First-principles data

Compound  Symmetry  Theory  Result
magnesium palladium phosphide Mg2Pd3P2  C2/m  r2SCAN  Im ε_inter at ħω = 3 eV 9.7; Im ε_inter at ħω = 5 eV 7.1
strontium vanadium sulfide Sr2VS4  P21/m  r2SCAN+rVV10  shear modulus G 17.3 GPa; Young's modulus 45.2 GPa; Poisson coefficient 0.30; theoretical density 3.41 g cm⁻³; bulk modulus 36.6 GPa; universal anisotropy index A^U 2.1